## Sn_W at the (211) twin boundary in C11b WSi2, most stable site, one solute atom per 0.85 nm²
DFT (r2SCAN) results
shortest Sn-Si distance from the solute: 2.64 Å
shortest Sn-W distance from the solute: 2.91 Å
Bader charge of the Sn solute: 0.42 e
Voronoi volume of the Sn solute: 17.2 Å³